Simulation summary

titanium impurity at the CSL Σ9 (221)[1-10] symmetric tilt boundary in fcc rhodium, lowest-energy site, one solute atom per 0.87 nm² by DFT (r2SCAN) → nearest Rh neighbour distance from the Ti solute 2.62 Å, Bader charge of solute Ti 1.56 e, Voronoi volume of the Ti solute 13.6 Å³